* CH$_{3}$CH$_{2}$OH* dissociation to CH$_{2}$CH$_{2}$OH* + H* on PF$_{3}$/Ir(111) with 2.9 PF$_{3}$ species/nm², 1.03 nm² cell: r2SCAN+rVV10//rev-vdW-DF2 (remark: the same calculation in rev-vdW-DF2 missed its lab check on clean surfaces' barriers) forward activation barrier from the adsorbed reactant 0.58 eV, reverse activation energy relative to the separately adsorbed products 0.87 eV, transition-state energy relative to that on the clean surface, both referenced to the gas phase 0.01 eV
* CH$_{3}$CH$_{2}$I* dissociation to CH$_{3}$CHI* + H* on CH$_{2}$CHCH$_{2}$/Rh(111) with 3.0 CH$_{2}$CHCH$_{2}$ species/nm², 1.01 nm² cell: rev-vdW-DF2 (remark: this method missed its lab check on clean surfaces' barriers; the barrier may be too high, as the path starts above the reactants' lowest state) forward activation barrier from the adsorbed reactant 0.98 eV
* surface reaction TiF$_{4}$* → TiF$_{3}$* + F* on the silicon-terminated (111) face of C54-phase TiSi$_{2}$ at an initial N(CH$_{3}$)$_{2}$ coverage of 3.7 per nm², 1.36 nm² cell: RPBE//rev-vdW-DF2 (remark: the saddle has no imaginary mode on a rigid slab; the surface itself rearranges; the layer rearranges into a higher form than its reference, and a lower one may exist) forward activation barrier from the adsorbed reactant 1.47 eV, apparent activation barrier, referenced to the gas-phase reactant 1.49 eV, transition-state energy relative to that on the clean surface, both referenced to the gas phase 0.82 eV
* Al(N(CH$_{3}$)$_{2}$)3Cl* ⟶ Al(N(CH$_{3}$)$_{2}$)3* + Cl* over Al/Cu-terminated η2-CuAl(001) (cell axes b < c < a): rev-vdW-DF2 (remark: this method missed its lab check) forward activation barrier from the adsorbed reactant 1.11 eV